Simulation summary

PBEsol at r2SCAN's lattice run on 4H-SiC (space group P63mc), B on Si's site next to Be on Si's site, 4H polytype, charge -1, C1 symmetry finished: length of the shortest B–C bond at the defect center = 1.608 Å, average distance between the defect Be atom and 3 neighboring C atoms = 1.797 Å